Ca2Au3ZnSi4 (calcium gold zinc silicide) (P-4m2) by DFT-r2SCAN -> Ca-3d N(EF) per eV per Ca atom 0.17, Au-5d N(EF) per eV per Au atom 0.094, Zn-3d N(EF) per eV per Zn atom 0.014, Si-3p N(EF) per eV per Si atom 0.34
CaPdAs (calcium palladium arsenide) (P63/mmc) by DFT-r2SCAN -> Ca-3d N(EF) per eV per Ca atom 0.36, Pd-4d N(EF) per eV per Pd atom 0.72, As-4s N(EF) per eV per As atom 0.018, As-4p N(EF) per eV per As atom 1.12
Sr2MnPaS6 (P21/c) by DFT-r2SCAN -> Sr-4d N(EF) per eV per Sr atom 0.005, Mn-3d N(EF) per eV per Mn atom 0.15, Pa-6d N(EF) per eV per Pa atom 0.017, Pa-5f N(EF) per eV per Pa atom 0.11, S-3p N(EF) per eV per S atom 0.054
ThCuSi (P-6m2) by DFT-r2SCAN -> Th-6d N(EF) per eV per Th atom 1.11, Th-5f N(EF) per eV per Th atom 0.19, Cu-3d N(EF) per eV per Cu atom 0.11, Si-3p N(EF) per eV per Si atom 0.17